Calculated properties

## ZnTe (F-43m)
HSE06@PBE results
computed lowest direct band-gap energy E_dir: 2.230 eV
lab value: band gap = 2.25 eV (cubic, 300 K)

## hexagonal Na3Sb (P63/mmc)
HSE06@PBE results
computed lowest direct band-gap energy E_dir: 1.018 eV
lab value: band gap = 1.1 eV (hexagonal, n-type photocathode)

## Ga6PN5 (P31m), (0001)-plane biaxial strain: +0.5%
GGA-PBEsol results
computed lowest direct band-gap energy E_dir: 1.279 eV

## rock-salt ScN (Fm-3m)
r²SCAN results
computed lowest direct band-gap energy E_dir: 1.302 eV
lab value: smallest direct gap = 2.1 eV (rock-salt)